Relaxed structures from a DFT study of H at the coincidence interface of Mo(110) with two sheets of graphene

They can include metastable forms and reference structures, such as a clean host or a free molecule. Learned potentials proposed many of the starting structures, and made any amorphous part.

A periodic cell (1 H and 128 Mo atoms), relaxed in r2SCAN+rVV10:
129
Lattice="12.5754 0 0 0 12.5754 0 0 0 12.5754" pbc="T T T"
Mo 0 -0.001 0.004
Mo 3.144 0 0.005
Mo 6.288 -0.001 0.004
Mo 0.002 3.142 0.004
Mo 3.144 3.144 0.004
Mo 6.285 3.142 0.005
Mo 9.432 3.14 0.003
Mo 0.001 6.287 0.003
Mo 3.144 6.288 0.004
Mo 6.287 6.288 0.003
Mo 0.001 9.432 0.004
Mo 3.144 9.432 0.004
Mo 6.286 9.433 0.004
Mo 9.432 9.43 0.003
Mo 9.432 12.574 0.005
Mo 1.573 1.573 1.577
Mo 4.715 1.573 1.576
Mo 7.859 1.57 1.576
Mo 11.004 1.57 1.576
Mo 1.573 4.715 1.575
Mo 4.715 4.715 1.575
Mo 7.855 4.707 1.569
Mo 11.009 4.707 1.568
Mo 1.574 7.86 1.576
Mo 4.714 7.86 1.576
Mo 7.856 7.861 1.573
Mo 11.008 7.862 1.573
Mo 1.572 11.006 1.574
Mo 4.716 11.006 1.575
Mo 7.858 11.004 1.575
Mo 11.005 11.005 1.575
Mo 0 0.002 3.148
Mo 3.144 0.003 3.148
Mo 6.287 0.003 3.148
Mo 0.002 3.143 3.147
Mo 3.144 3.145 3.149
Mo 6.286 3.143 3.148
Mo 9.432 3.136 3.148
Mo 0.004 6.286 3.145
Mo 3.144 6.289 3.148
Mo 6.283 6.287 3.145
Mo 9.431 6.253 3.085
Mo 0.008 9.44 3.144
Mo 3.144 9.435 3.147
Mo 6.279 9.441 3.144
Mo 9.431 9.442 3.138
Mo 9.432 12.573 3.149
Mo 1.573 1.574 4.72
Mo 4.716 1.574 4.721
Mo 7.86 1.574 4.721
Mo 11.003 1.574 4.72
Mo 1.575 4.718 4.72
Mo 4.714 4.718 4.721
Mo 7.849 4.706 4.721
Mo 11.015 4.705 4.721
H 9.432 7.074 4.72
Mo 1.58 7.863 4.72
Mo 4.708 7.863 4.721
Mo 7.796 7.895 4.721
Mo 11.068 7.895 4.721
Mo 1.574 11.008 4.721
Mo 4.714 11.008 4.721
Mo 7.859 11.011 4.721
Mo 11.005 11.011 4.72
Mo 0.001 0.002 6.293
Mo 3.144 0.003 6.293
Mo 6.288 0.002 6.293
Mo 0.002 3.143 6.294
Mo 3.144 3.146 6.293
Mo 6.287 3.144 6.294
Mo 9.432 3.137 6.294
Mo 0.004 6.286 6.297
Mo 3.144 6.289 6.293
Mo 6.284 6.286 6.297
Mo 0.009 9.44 6.298
Mo 3.144 9.435 6.294
Mo 6.279 9.441 6.298
Mo 9.432 9.443 6.304
Mo 9.432 12.574 6.293
Mo 9.432 6.254 6.356
Mo 1.573 1.573 7.865
Mo 4.716 1.573 7.865
Mo 7.859 1.57 7.865
Mo 11.005 1.57 7.865
Mo 1.573 4.715 7.866
Mo 4.715 4.715 7.866
Mo 7.855 4.707 7.873
Mo 11.009 4.707 7.873
Mo 1.574 7.86 7.865
Mo 4.714 7.861 7.865
Mo 7.856 7.862 7.869
Mo 11.008 7.861 7.868
Mo 1.572 11.006 7.866
Mo 4.716 11.006 7.867
Mo 7.859 11.005 7.866
Mo 11.005 11.005 7.866
Mo 0.001 -0.001 9.437
Mo 3.144 0 9.436
Mo 6.288 -0.001 9.437
Mo 9.432 -0.001 9.437
Mo 0.003 3.143 9.437
Mo 3.144 3.144 9.437
Mo 6.286 3.142 9.437
Mo 9.432 3.14 9.438
Mo 0.001 6.287 9.438
Mo 3.144 6.288 9.438
Mo 6.287 6.288 9.438
Mo 9.432 6.285 9.444
Mo 0.002 9.433 9.438
Mo 3.144 9.432 9.438
Mo 6.287 9.433 9.438
Mo 9.432 9.43 9.439
Mo 1.572 1.572 11.008
Mo 4.716 1.572 11.008
Mo 7.859 1.57 11.008
Mo 11.004 1.569 11.008
Mo 1.573 4.716 11.008
Mo 4.715 4.716 11.008
Mo 7.858 4.713 11.008
Mo 11.005 4.713 11.008
Mo 1.573 7.86 11.008
Mo 4.715 7.86 11.009
Mo 7.859 7.859 11.008
Mo 11.005 7.859 11.008
Mo 1.573 11.004 11.008
Mo 4.716 11.004 11.008
Mo 7.86 11.003 11.008
Mo 11.004 11.002 11.008
Mo 9.432 6.285 12.573

A periodic cell (1 H and 127 Mo atoms), relaxed in r2SCAN+rVV10:
128
Lattice="12.5754 0 0 0 12.5754 0 0 0 12.5754" pbc="T T T"
Mo 3.113 0.011 0.003
Mo 6.287 0.006 0.003
Mo 9.462 0.01 0.002
Mo 0 3.114 0.003
Mo 3.138 3.145 0.002
Mo 9.436 3.144 0.003
Mo 6.287 3.151 0.003
Mo 0 6.289 0.003
Mo 3.144 6.293 0.003
Mo 6.287 6.293 0.003
Mo 9.43 6.292 0.003
Mo 0 9.446 0.003
Mo 3.143 9.439 0.003
Mo 6.288 9.438 0.003
Mo 9.432 9.438 0.003
Mo 1.56 1.569 1.564
Mo 4.716 1.577 1.573
Mo 7.857 1.576 1.573
Mo 11.012 1.57 1.566
Mo 1.569 4.721 1.572
Mo 4.712 4.719 1.573
Mo 7.862 4.718 1.572
Mo 11.006 4.721 1.572
Mo 1.571 7.86 1.574
Mo 4.713 7.868 1.575
Mo 7.862 7.868 1.573
Mo 11.003 7.859 1.574
Mo 1.567 11.02 1.569
Mo 4.716 11.012 1.572
Mo 7.858 11.011 1.572
Mo 11.006 11.018 1.572
Mo -0.001 0.011 3.115
Mo 3.137 0.008 3.142
Mo 6.287 0.007 3.145
Mo 9.435 0.008 3.141
Mo 0 3.145 3.141
Mo 3.134 3.14 3.136
Mo 9.441 3.14 3.137
Mo 6.287 3.15 3.146
Mo 0 6.293 3.147
Mo 3.143 6.293 3.146
Mo 9.432 6.293 3.146
Mo -0.001 9.439 3.146
Mo 3.133 9.449 3.136
Mo 6.287 9.439 3.144
Mo 9.441 9.449 3.137
Mo 6.287 6.294 3.151
Mo 1.569 1.577 4.719
Mo 4.712 1.576 4.715
Mo 7.862 1.576 4.716
Mo 11.005 1.577 4.72
Mo 1.57 4.718 4.715
Mo 4.715 4.722 4.719
Mo 7.859 4.721 4.718
Mo 11.005 4.718 4.715
Mo 1.571 7.868 4.716
Mo 4.715 7.866 4.719
Mo 7.859 7.866 4.718
Mo 11.004 7.868 4.716
Mo 1.569 11.011 4.719
Mo 4.711 11.011 4.715
Mo 7.863 11.012 4.715
Mo 11.005 11.011 4.72
Mo -0.001 0.006 6.29
Mo 3.142 0.007 6.291
Mo 6.287 0.006 6.29
Mo 9.433 0.007 6.29
Mo 9.431 3.15 6.29
Mo 0 3.15 6.29
Mo 3.143 3.15 6.29
Mo 6.287 3.155 6.291
Mo 0 6.293 6.29
Mo 3.148 6.294 6.29
Mo 6.287 6.294 6.29
Mo 9.426 6.295 6.291
Mo -0.001 9.438 6.291
Mo 3.142 9.439 6.291
Mo 6.288 9.433 6.29
Mo 9.433 9.439 6.29
Mo 1.569 1.577 7.86
Mo 4.712 1.576 7.865
Mo 7.862 1.576 7.865
Mo 11.005 1.576 7.861
Mo 1.57 4.718 7.866
Mo 4.716 4.721 7.863
Mo 7.86 4.721 7.862
Mo 11.005 4.718 7.865
Mo 1.571 7.868 7.865
Mo 4.716 7.866 7.862
Mo 7.86 7.865 7.862
Mo 11.004 7.868 7.865
Mo 1.569 11.011 7.862
Mo 4.712 11.012 7.866
Mo 7.863 11.011 7.866
Mo 11.006 11.011 7.863
Mo 3.139 0.008 9.44
Mo 6.288 0.007 9.436
Mo 9.437 0.008 9.439
Mo 0 3.144 9.439
Mo 3.134 3.14 9.444
Mo 9.441 3.14 9.444
Mo 6.288 3.15 9.435
Mo 0 6.293 9.434
Mo 3.143 6.293 9.434
Mo 6.288 6.295 9.43
Mo 9.432 6.293 9.435
Mo -0.001 9.439 9.435
Mo 3.134 9.448 9.444
Mo 6.287 9.439 9.436
Mo 9.441 9.449 9.445
Mo 0.001 0.011 9.465
Mo 1.564 1.57 11.013
Mo 4.717 1.577 11.008
Mo 7.858 1.576 11.009
Mo 11.012 1.569 11.016
Mo 1.57 4.721 11.008
Mo 4.713 4.718 11.008
Mo 7.862 4.718 11.007
Mo 11.006 4.721 11.009
Mo 1.571 7.86 11.008
Mo 4.713 7.868 11.008
Mo 7.862 7.867 11.006
Mo 11.004 7.86 11.008
Mo 1.567 11.018 11.011
Mo 4.717 11.011 11.008
Mo 7.86 11.01 11.008
Mo 11.009 11.02 11.013
H 12.568 11.331 12.572

A periodic cell (88 C, 1 H and 96 Mo atoms), relaxed in r2SCAN+rVV10 with the first 60 atoms held:
185
Lattice="1.8149 10.2666 0 -9.9819 5.1333 0 1.5356 -0.8638 19.158" pbc="T T T"
C -5.473 10.73 13.515
C -4.086 11.024 13.556
C -4.894 8.398 13.664
C -3.52 8.694 13.7
C -5.863 9.403 13.68
C -3.122 10.023 13.72
C -6.438 11.729 13.681
C -6.036 13.057 13.738
C -4.665 13.352 13.743
C -3.699 12.345 13.768
C -5.284 7.086 13.942
C -6.088 4.4 14.004
C 2.191 6.304 14.019
C -2.564 7.698 13.98
C -7.204 9.109 14.049
C -6.99 14.052 14.034
C -4.173 2.376 14.132
C -4.732 4.732 14.127
C -8.411 5.111 14.133
C -7.046 5.419 14.098
C -4.325 6.07 14.054
C -2.96 6.374 14.087
C -6.639 6.76 14.107
C -1.772 10.313 14.091
C 1.794 4.966 14.169
C 1.209 7.289 14.19
C -7.604 7.77 14.231
C -1.184 7.99 14.183
C 1.611 8.627 14.218
C -0.783 9.33 14.216
C 0.599 0.989 14.321
C -1.795 1.696 14.327
C 0.995 2.318 14.279
C -3.769 3.719 14.279
C -2.386 4.034 14.284
C 0.403 4.657 14.289
C -1.989 5.363 14.285
C -0.193 6.996 14.263
C 0.618 9.624 14.3
C -1.373 11.651 14.26
C -0.797 0.695 14.408
C -1.396 3.029 14.396
C 0.005 3.324 14.389
C -0.593 5.658 14.356
Mo -6.158 7.075 16.447
Mo 1.085 1.962 16.542
Mo -7.962 4.524 16.469
Mo -5.227 4.489 16.457
Mo -2.489 4.467 16.54
Mo -3.43 7.044 16.461
Mo 2.043 7.047 16.482
Mo -0.707 7.073 16.534
Mo -7.042 9.609 16.457
Mo -4.327 9.641 16.536
Mo -1.64 9.649 16.503
Mo 1.114 9.608 16.546
Mo -5.235 12.199 16.531
Mo -2.529 12.222 16.48
Mo -1.604 1.899 16.568
Mo 0.206 4.518 16.552
Mo -3.148 2.799 1.746
Mo -0.415 2.794 1.74
Mo -9.493 5.359 1.735
Mo -6.781 5.369 1.727
Mo -4.059 5.37 1.738
Mo -1.323 5.363 1.744
Mo -7.681 7.928 1.725
Mo -4.965 7.936 1.729
Mo -2.233 7.926 1.742
Mo 0.488 7.93 1.74
Mo -8.587 10.497 1.735
Mo -5.872 10.497 1.728
Mo -3.144 10.492 1.741
Mo -0.423 10.496 1.744
Mo -6.776 13.063 1.727
Mo -4.059 13.064 1.733
Mo -4.96 11.784 3.947
Mo -1.328 1.513 3.965
Mo -7.682 4.084 3.956
Mo -4.961 4.088 3.954
Mo -2.233 4.082 3.967
Mo 0.485 4.081 3.962
Mo -8.592 6.646 3.962
Mo -3.139 6.645 3.962
Mo -0.423 6.648 3.97
Mo -5.876 6.655 3.95
Mo -6.781 9.215 3.953
Mo -4.049 9.211 3.954
Mo -1.322 9.207 3.968
Mo 1.394 9.216 3.961
Mo -7.688 11.786 3.96
Mo -2.234 11.783 3.958
Mo -5.87 10.499 6.134
Mo 0.496 0.222 6.197
Mo -3.135 2.817 6.185
Mo -0.417 2.778 6.204
Mo -6.778 5.369 6.179
Mo -4.072 5.382 6.169
Mo -1.345 5.365 6.214
Mo 1.37 5.355 6.184
Mo -7.7 7.917 6.185
Mo -4.956 7.932 6.152
Mo -2.237 7.923 6.21
Mo 0.488 7.931 6.226
Mo -3.121 10.512 6.161
Mo -0.4 10.489 6.191
Mo -6.78 13.068 6.159
Mo -4.039 13.083 6.165
Mo -1.334 1.466 8.319
Mo -7.687 4.112 8.349
Mo -2.278 4.1 8.28
Mo -5.855 6.644 8.329
Mo -6.768 9.191 8.31
Mo -4.072 9.261 8.298
Mo -7.65 11.733 8.322
Mo -4.957 11.827 8.29
Mo -4.931 4.076 8.351
Mo 0.511 4.112 8.416
Mo -8.576 6.639 8.39
Mo -0.418 6.632 8.424
Mo -3.137 6.668 8.407
Mo -1.347 9.238 8.378
Mo 1.387 9.172 8.402
Mo -2.223 11.773 8.361
H -0.936 3.122 9.171
C -6.51 10.448 10.438
C -5.104 10.743 10.434
C -5.912 8.113 10.474
C -4.51 8.411 10.525
C -4.11 9.737 10.527
C -2.719 10.056 10.517
C -4.702 12.073 10.519
C -5.702 13.078 10.482
C -7.117 4.147 10.598
C -6.311 6.774 10.6
C -6.912 9.113 10.56
C -7.498 11.454 10.577
C -3.305 12.388 10.594
C -7.099 12.788 10.556
C -5.713 4.441 10.655
C -5.314 5.782 10.662
C 1.105 5.996 10.65
C 0.146 7.014 10.747
C -3.533 7.398 10.701
C -2.163 7.701 10.72
C -1.753 9.044 10.673
C -2.312 11.4 10.7
C -4.721 3.458 10.779
C -8.105 5.144 10.769
C -3.925 6.072 10.825
C -7.71 6.482 10.757
C 0.558 8.356 10.782
C 1.92 8.667 10.79
C -8.297 8.803 10.761
C -0.398 9.379 10.838
C 0.702 4.661 10.875
C -1.209 6.682 10.891
C 0.508 -0.28 10.984
C 1.297 2.337 10.972
C -2.792 1.431 11.112
C -0.009 10.691 11.144
C -3.372 3.75 11.165
C -2.974 5.08 11.159
C -1.602 5.381 11.231
C -0.449 0.714 11.252
C -0.049 2.047 11.329
C -0.633 4.379 11.298
C -2.414 2.749 11.377
C -1.024 3.051 11.476
Mo -6.164 3.216 18.646
Mo -7.05 5.779 18.64
Mo -4.332 5.791 18.636
Mo -5.224 8.353 18.64
Mo 0.213 0.648 18.708
Mo -3.448 3.212 18.68
Mo -0.7 3.217 18.72
Mo 2.047 3.225 18.672
Mo -1.609 5.784 18.7
Mo 1.134 5.792 18.675
Mo -2.513 8.338 18.669
Mo 0.206 8.345 18.683
Mo 2.922 8.354 18.671
Mo -6.144 10.93 18.651
Mo -3.434 10.903 18.663
Mo -0.723 10.903 18.688

A periodic cell (88 C, 1 H and 96 Mo atoms), relaxed in r2SCAN+rVV10 with the first 60 atoms held:
185
Lattice="1.8149 10.2666 0 -9.9819 5.1333 0 1.5356 -0.8638 19.158" pbc="T T T"
C -5.473 10.73 13.515
C -4.086 11.024 13.556
C -4.894 8.398 13.664
C -3.52 8.694 13.7
C -5.863 9.403 13.68
C -3.122 10.023 13.72
C -6.438 11.729 13.681
C -6.036 13.057 13.738
C -4.665 13.352 13.743
C -3.699 12.345 13.768
C -5.284 7.086 13.942
C -6.088 4.4 14.004
C 2.191 6.304 14.019
C -2.564 7.698 13.98
C -7.204 9.109 14.049
C -6.99 14.052 14.034
C -4.173 2.376 14.132
C -4.732 4.732 14.127
C -8.411 5.111 14.133
C -7.046 5.419 14.098
C -4.325 6.07 14.054
C -2.96 6.374 14.087
C -6.639 6.76 14.107
C -1.772 10.313 14.091
C 1.794 4.966 14.169
C 1.209 7.289 14.19
C -7.604 7.77 14.231
C -1.184 7.99 14.183
C 1.611 8.627 14.218
C -0.783 9.33 14.216
C 0.599 0.989 14.321
C -1.795 1.696 14.327
C 0.995 2.318 14.279
C -3.769 3.719 14.279
C -2.386 4.034 14.284
C 0.403 4.657 14.289
C -1.989 5.363 14.285
C -0.193 6.996 14.263
C 0.618 9.624 14.3
C -1.373 11.651 14.26
C -0.797 0.695 14.408
C -1.396 3.029 14.396
C 0.005 3.324 14.389
C -0.593 5.658 14.356
Mo -6.158 7.075 16.447
Mo 1.085 1.962 16.542
Mo -7.962 4.524 16.469
Mo -5.227 4.489 16.457
Mo -2.489 4.467 16.54
Mo -3.43 7.044 16.461
Mo 2.043 7.047 16.482
Mo -0.707 7.073 16.534
Mo -7.042 9.609 16.457
Mo -4.327 9.641 16.536
Mo -1.64 9.649 16.503
Mo 1.114 9.608 16.546
Mo -5.235 12.199 16.531
Mo -2.529 12.222 16.48
Mo -1.604 1.899 16.568
Mo 0.206 4.518 16.552
Mo -3.139 2.804 1.748
Mo -0.407 2.799 1.736
Mo -9.486 5.365 1.734
Mo -6.774 5.375 1.726
Mo -4.053 5.375 1.738
Mo -1.317 5.37 1.743
Mo -7.673 7.935 1.723
Mo -4.957 7.942 1.729
Mo -2.225 7.932 1.743
Mo 0.495 7.935 1.737
Mo -8.58 10.504 1.735
Mo -5.863 10.503 1.728
Mo -3.137 10.499 1.74
Mo -0.416 10.503 1.743
Mo -6.768 13.069 1.727
Mo -4.049 13.07 1.733
Mo -6.768 9.224 3.949
Mo -4.946 11.793 3.948
Mo -1.316 1.524 3.967
Mo -7.666 4.089 3.95
Mo -4.949 4.098 3.958
Mo -2.221 4.093 3.962
Mo 0.496 4.091 3.957
Mo -8.579 6.656 3.955
Mo -5.861 6.661 3.953
Mo -3.131 6.656 3.961
Mo -0.411 6.662 3.969
Mo -4.035 9.221 3.955
Mo -1.309 9.221 3.966
Mo 1.403 9.226 3.96
Mo -7.675 11.796 3.958
Mo -2.223 11.793 3.961
Mo -4.944 7.945 6.15
Mo -5.854 10.514 6.133
Mo 0.52 0.224 6.177
Mo -3.132 2.836 6.191
Mo -0.413 2.796 6.195
Mo -6.764 5.377 6.177
Mo -4.048 5.387 6.183
Mo -1.329 5.387 6.2
Mo 1.384 5.368 6.179
Mo -7.685 7.931 6.174
Mo -2.22 7.943 6.214
Mo 0.505 7.951 6.222
Mo -3.105 10.525 6.165
Mo -0.386 10.511 6.201
Mo -6.767 13.077 6.156
Mo -4.022 13.097 6.174
Mo -1.258 1.504 8.267
Mo -7.688 4.117 8.34
Mo -2.209 4.145 8.322
Mo -5.853 6.647 8.332
Mo -6.754 9.2 8.302
Mo -4.064 9.289 8.3
Mo -7.645 11.757 8.322
Mo -4.942 11.838 8.294
Mo -4.954 4.111 8.366
Mo 0.5 4.108 8.393
Mo -0.394 6.639 8.401
Mo -8.6 6.677 8.379
Mo -3.136 6.706 8.386
Mo -1.321 9.243 8.401
Mo 1.393 9.206 8.41
Mo -2.231 11.769 8.388
H -2.596 2.483 9.141
C -5.114 10.602 10.416
C -5.923 7.974 10.463
C -4.521 8.266 10.501
C -6.921 8.978 10.545
C -4.121 9.599 10.533
C -6.52 10.309 10.451
C -4.713 11.938 10.526
C -5.715 12.939 10.481
C -7.132 4.011 10.597
C 1.089 5.863 10.593
C -6.325 6.639 10.586
C -2.735 9.922 10.572
C -7.509 11.316 10.572
C -7.113 12.645 10.571
C -5.726 4.301 10.676
C -8.122 5.003 10.738
C -5.329 5.641 10.666
C -7.724 6.343 10.709
C 0.129 6.88 10.724
C -3.549 7.254 10.698
C -2.182 7.564 10.704
C -8.314 8.662 10.659
C -1.771 8.909 10.706
C -3.32 12.247 10.671
C 0.682 4.52 10.765
C -3.947 5.93 10.835
C -1.228 6.542 10.826
C 0.538 8.219 10.822
C 1.902 8.523 10.804
C -2.331 11.259 10.792
C 1.271 2.194 10.86
C -4.745 3.315 10.862
C -0.42 9.238 10.922
C 2.299 9.845 10.96
C -0.657 4.222 11.147
C -2.994 4.933 11.138
C -1.623 5.23 11.12
C -0.074 1.902 11.249
C -3.399 3.605 11.231
C -0.47 0.569 11.265
C -0.036 10.54 11.26
C -1.007 11.543 11.257
C -2.435 2.605 11.437
C -1.042 2.905 11.404
Mo -6.16 3.219 18.646
Mo -7.046 5.782 18.64
Mo -4.328 5.793 18.635
Mo -5.222 8.356 18.641
Mo -6.139 10.933 18.65
Mo 0.216 0.651 18.708
Mo -3.444 3.214 18.679
Mo -0.697 3.22 18.72
Mo 2.05 3.228 18.671
Mo -1.606 5.788 18.699
Mo 1.137 5.795 18.675
Mo -2.509 8.341 18.67
Mo 0.208 8.348 18.682
Mo 2.926 8.358 18.671
Mo -3.431 10.906 18.662
Mo -0.719 10.906 18.688

A periodic cell (88 C, 1 H and 96 Mo atoms), relaxed in r2SCAN+rVV10 with the first 60 atoms held:
185
Lattice="1.8149 10.2666 0 -9.9819 5.1333 0 1.5356 -0.8638 19.158" pbc="T T T"
C -5.473 10.73 13.515
C -4.086 11.024 13.556
C -4.894 8.398 13.664
C -3.52 8.694 13.7
C -5.863 9.403 13.68
C -3.122 10.023 13.72
C -6.438 11.729 13.681
C -6.036 13.057 13.738
C -4.665 13.352 13.743
C -3.699 12.345 13.768
C -5.284 7.086 13.942
C -6.088 4.4 14.004
C 2.191 6.304 14.019
C -2.564 7.698 13.98
C -7.204 9.109 14.049
C -6.99 14.052 14.034
C -4.173 2.376 14.132
C -4.732 4.732 14.127
C -8.411 5.111 14.133
C -7.046 5.419 14.098
C -4.325 6.07 14.054
C -2.96 6.374 14.087
C -6.639 6.76 14.107
C -1.772 10.313 14.091
C 1.794 4.966 14.169
C 1.209 7.289 14.19
C -7.604 7.77 14.231
C -1.184 7.99 14.183
C 1.611 8.627 14.218
C -0.783 9.33 14.216
C 0.599 0.989 14.321
C -1.795 1.696 14.327
C 0.995 2.318 14.279
C -3.769 3.719 14.279
C -2.386 4.034 14.284
C 0.403 4.657 14.289
C -1.989 5.363 14.285
C -0.193 6.996 14.263
C 0.618 9.624 14.3
C -1.373 11.651 14.26
C -0.797 0.695 14.408
C -1.396 3.029 14.396
C 0.005 3.324 14.389
C -0.593 5.658 14.356
Mo -6.158 7.075 16.447
Mo 1.085 1.962 16.542
Mo -7.962 4.524 16.469
Mo -5.227 4.489 16.457
Mo -2.489 4.467 16.54
Mo -3.43 7.044 16.461
Mo 2.043 7.047 16.482
Mo -0.707 7.073 16.534
Mo -7.042 9.609 16.457
Mo -4.327 9.641 16.536
Mo -1.64 9.649 16.503
Mo 1.114 9.608 16.546
Mo -5.235 12.199 16.531
Mo -2.529 12.222 16.48
Mo -1.604 1.899 16.568
Mo 0.206 4.518 16.552
Mo -3.151 2.802 1.746
Mo -0.419 2.797 1.736
Mo -9.498 5.364 1.735
Mo -6.787 5.372 1.725
Mo -4.063 5.373 1.736
Mo -1.326 5.368 1.741
Mo -7.685 7.931 1.726
Mo -4.969 7.938 1.73
Mo -2.234 7.928 1.743
Mo 0.486 7.933 1.739
Mo -8.589 10.501 1.735
Mo -5.875 10.499 1.726
Mo -3.149 10.496 1.737
Mo -0.428 10.501 1.742
Mo -6.778 13.067 1.729
Mo -4.062 13.068 1.733
Mo -4.053 9.217 3.95
Mo -4.963 11.788 3.948
Mo -1.333 1.52 3.967
Mo -7.689 4.087 3.958
Mo -4.972 4.095 3.95
Mo -2.239 4.087 3.963
Mo 0.476 4.087 3.96
Mo -3.145 6.648 3.961
Mo -0.423 6.65 3.969
Mo -8.598 6.653 3.957
Mo -5.879 6.655 3.951
Mo -6.787 9.221 3.954
Mo -1.328 9.215 3.963
Mo 1.386 9.22 3.959
Mo -7.689 11.789 3.959
Mo -2.241 11.789 3.958
Mo -4.965 7.934 6.143
Mo -5.875 10.503 6.137
Mo 0.49 0.222 6.198
Mo -3.163 2.834 6.175
Mo -0.44 2.799 6.201
Mo -6.789 5.367 6.182
Mo -4.063 5.38 6.173
Mo -1.348 5.367 6.22
Mo 1.37 5.366 6.197
Mo -7.71 7.925 6.171
Mo -2.231 7.935 6.194
Mo 0.489 7.931 6.209
Mo -3.129 10.517 6.161
Mo -0.412 10.51 6.19
Mo -6.779 13.072 6.167
Mo -4.047 13.086 6.169
Mo -1.388 1.552 8.268
Mo -4.933 4.079 8.35
Mo -5.884 6.637 8.32
Mo -6.765 9.181 8.302
Mo -4.075 9.258 8.296
Mo -7.658 11.751 8.344
Mo -4.958 11.825 8.298
Mo -7.67 4.091 8.359
Mo -2.233 4.088 8.355
Mo 0.479 4.102 8.41
Mo -8.594 6.694 8.398
Mo -3.155 6.684 8.367
Mo -0.426 6.659 8.408
Mo -1.347 9.224 8.376
Mo 1.369 9.158 8.37
Mo -2.212 11.769 8.363
H -0.052 0.584 9.144
C -5.824 8.009 10.446
C -6.421 10.348 10.448
C -5.016 10.639 10.422
C -4.42 8.307 10.489
C -6.82 9.012 10.545
C -4.019 9.636 10.524
C -4.613 11.973 10.526
C -5.613 12.977 10.537
C -7.032 4.048 10.641
C -5.624 4.337 10.634
C -5.222 5.676 10.587
C 1.206 5.904 10.637
C -6.225 6.672 10.58
C -3.436 7.298 10.638
C -2.059 7.607 10.648
C -2.625 9.954 10.55
C -7.401 11.358 10.605
C -3.215 12.277 10.627
C -3.829 5.971 10.712
C -8.207 8.691 10.679
C -1.648 8.953 10.697
C -2.22 11.293 10.744
C -7.005 12.691 10.656
C -4.634 3.35 10.761
C 0.8 4.56 10.777
C -7.614 6.371 10.794
C -1.105 6.587 10.805
C 0.253 6.927 10.758
C -8.007 5.035 10.902
C -8.596 7.36 10.935
C 0.661 8.259 10.934
C -2.871 4.969 11.004
C 2.023 8.562 10.956
C -0.302 9.271 10.995
C -3.272 3.643 11.073
C -0.542 4.259 11.114
C -1.506 5.27 11.057
C 2.433 9.874 11.192
C -0.883 11.582 11.172
C 0.047 1.938 11.342
C -2.314 2.645 11.318
C 0.082 10.577 11.305
C -0.346 0.601 11.424
C -0.928 2.943 11.375
Mo -6.166 3.218 18.646
Mo -7.051 5.781 18.64
Mo -4.334 5.792 18.636
Mo -5.226 8.355 18.64
Mo 0.21 0.65 18.708
Mo -3.45 3.214 18.678
Mo -0.702 3.219 18.719
Mo 2.046 3.226 18.672
Mo -1.612 5.787 18.698
Mo 1.133 5.793 18.675
Mo -2.514 8.339 18.67
Mo 0.204 8.347 18.681
Mo 2.922 8.356 18.672
Mo -6.145 10.931 18.651
Mo -3.437 10.905 18.661
Mo -0.726 10.905 18.687
